Crystal  Space group  System  Method  Remark  Surface energy [J/m²]
Ca3Li4N6Si2(001) surface  C2/m  -  r²SCAN+rVV10  -  1.3
Ti2GaN  P63/mmc  (10-10) surface  r²SCAN  -  1.8
lanthanum sulfide chloride (LaSCl)  P4/nmm  (201) facet  r²SCAN  -  0.4
CuAlBPN4  I-4  (103) surface  r²SCAN+rVV10  may be polar  2.3
Cu2O3Sr(111) surface  Cmmm  -  r²SCAN+U  -  0.9
Mn2O3  Pbcn  (111) surface  r²SCAN  -  1.0
Zr15GeO32  P1  (1-10) surface  r²SCAN  -  1.3
Pd5Ti2(221) surface  C2/c  -  r²SCAN  -  1.9